CrIr (Pmma), (100) surface, no spin by GGA-PBE -> surface energy σ 2.51 J/m²
MoS2: monolayer MoS2 with 1 Ni and 3 O added, structure 9c5ba9 by r²SCAN -> total energy change from the initial state -4.80 eV